Simulation summary

LDA gives polar orthorhombic (Pca21) Hf0.5Zr0.5O2 with Al on 12.5% of the cation sites and W on 6.25% of the cation sites (stress-free, one quasi-random Hf13Zr13Al4W2O64 cell, uniform polarization reversal with oxygen crossing the cation planes, through Pbcm) (remark: the same calculation in r2SCAN+rVV10 missed its lab check; real films switch at far lower fields) a theoretical intrinsic coercivity from the steepest slope of the polarization-reversal path, forward of 15.9 MV/cm and an Ec,int from the path's maximum slope, backward direction of 15.1 MV/cm.
LDA gives polar orthorhombic (Pca21) ZrO2 with Ti on 12.5% of the cation sites ((111) film at 0% biaxial strain, one quasi-random Zr28Ti4O64 cell, uniform polarization reversal with oxygen crossing the cation planes, through Pbcm) (remark: the same calculation in r2SCAN+rVV10 missed its lab check; real films switch at far lower fields) a theoretical intrinsic coercivity from the steepest slope of the polarization-reversal path, forward of 13.0 MV/cm and an Ec,int from the path's maximum slope, backward direction of 13.4 MV/cm.
r²SCAN+rVV10 predicts that orthorhombic Pca2_1 HfO2 with La and Y on 3.12% and 3.12% of the cation sites and compensating V_O on 1.56% of the O sites (stress-free, one quasi-random Hf30LaYO63 cell, uniform polarization reversal with the polar and spacer layers swapping roles) (remark: this method missed its lab check; another path to the same state is lower; real films switch at far lower fields) has a theoretical intrinsic coercivity from the steepest slope of the polarization-reversal path, forward of 17.3 MV/cm and an Ec,int from the path's maximum slope, backward direction of 15.2 MV/cm.
r2SCAN gives polar orthorhombic HfO2 (space group 29) with a cation-site Ti fraction of 12.5% ((111) film at 0% biaxial strain, one quasi-random Hf28Ti4O64 cell, uniform polarization reversal with the polar and spacer layers swapping roles) (remark: the same calculation in r2SCAN+rVV10 missed its lab check; real films switch at far lower fields) a theoretical intrinsic coercivity from the steepest slope of the polarization-reversal path, forward of 6.7 MV/cm and an Ec,int from the path's maximum slope, backward direction of 6.3 MV/cm.
r2SCAN gives polar orthorhombic (Pca21) Hf0.5Zr0.5O2 with Ce on 12.5% of the cation sites ((001) film at 0% biaxial strain, one quasi-random Hf14Zr14Ce4O64 cell, uniform polarization reversal with the polar and spacer layers swapping roles) (remark: the same calculation in r2SCAN+rVV10 missed its lab check; real films switch at far lower fields) a theoretical intrinsic coercivity from the steepest slope of the polarization-reversal path, forward of 10.2 MV/cm and an Ec,int from the path's maximum slope, backward direction of 8.7 MV/cm.
r2SCAN predicts that polar orthorhombic ZrO2 (space group 29) with cation-site Tm at 6.25% and compensating O vacancies on 1.56% of the O sublattice (stress-free, one quasi-random Zr30Tm2O63 cell, uniform polarization reversal with oxygen crossing the cation planes, through Pbcm) (remark: the same calculation in r2SCAN+rVV10 missed its lab check; real films switch at far lower fields) has a theoretical intrinsic coercivity from the steepest slope of the polarization-reversal path, forward of 16.2 MV/cm and an Ec,int from the path's maximum slope, backward direction of 15.1 MV/cm.
LDA predicts that HfO2:(Y,H) in the polar Pca2₁ phase, 6.25% cation-site Y and 3.12% anion-site H (stress-free, one quasi-random Hf30Y2O62H2 cell, uniform polarization reversal through the tetragonal structure) (remark: the same calculation in r2SCAN+rVV10 missed its lab check; real films switch at far lower fields) has a theoretical intrinsic coercivity from the steepest slope of the polarization-reversal path, forward of 15.1 MV/cm and an Ec,int from the path's maximum slope, backward direction of 14.3 MV/cm.
PBEsol predicts that polar orthorhombic (Pca21) Hf0.5Zr0.5O2 with Ba on 3.12% of the cation sites and W on 3.12% of the cation sites (stress-free, one quasi-random Hf15Zr15BaWO64 cell, uniform polarization reversal with oxygen crossing the cation planes, through Pbcm) (remark: the same calculation in r2SCAN+rVV10 missed its lab check; real films switch at far lower fields) has a theoretical intrinsic coercivity from the steepest slope of the polarization-reversal path, forward of 15.6 MV/cm and an Ec,int from the path's maximum slope, backward direction of 18.1 MV/cm.
r²SCAN+rVV10 predicts that polar orthorhombic Hf0.5Zr0.5O2 (space group 29) with cation-site Ba at 3.12% and compensating O vacancies on 1.56% of the O sublattice ((001) film at +3% biaxial strain, one quasi-random Zr16Hf15BaO63 cell, uniform polarization reversal with oxygen crossing the cation planes, through Pbcm) (remark: this method missed its lab check; real films switch at far lower fields) has a theoretical intrinsic coercivity from the steepest slope of the polarization-reversal path, forward of 15.3 MV/cm and an Ec,int from the path's maximum slope, backward direction of 15.3 MV/cm.
r²SCAN+rVV10 predicts that wurtzite GaN co-doped with Zn (8.33% of cation sites) and Hf (8.33% of cation sites) ((0001) film at -2% biaxial strain, one quasi-random Ga40Zn4Hf4N48 cell, uniform polarization reversal through the layered hexagonal structure) (remark: this method missed its lab check; real films switch at far lower fields) has a theoretical intrinsic coercivity from the steepest slope of the polarization-reversal path, forward of 44.7 MV/cm and an Ec,int from the path's maximum slope, backward direction of 43.4 MV/cm.
r²SCAN+rVV10 predicts that polar orthorhombic (Pca21) Hf0.5Zr0.5O2 with N on 3.12% of the anion sites and compensating vacancies on 1.56% of the O sites ((111) film at +2% biaxial strain, one quasi-random Hf16Zr16O61N2 cell, uniform polarization reversal with the polar and spacer layers swapping roles) (remark: this method missed its lab check; real films switch at far lower fields) has a theoretical intrinsic coercivity from the steepest slope of the polarization-reversal path, forward of 8.8 MV/cm and an Ec,int from the path's maximum slope, backward direction of 5.6 MV/cm.
LDA gives orthorhombic Pca2_1 Hf0.5Zr0.5O2 with La and Ce on 6.25% and 3.12% of the cation sites and compensating V_O on 1.56% of the O sites (stress-free, one quasi-random Zr15Hf14La2CeO63 cell, uniform polarization reversal through the tetragonal structure) (remark: the same calculation in r2SCAN+rVV10 missed its lab check; the tetragonal structure is distorted; real films switch at far lower fields) a theoretical intrinsic coercivity from the steepest slope of the polarization-reversal path, forward of 13.9 MV/cm and an Ec,int from the path's maximum slope, backward direction of 10.2 MV/cm.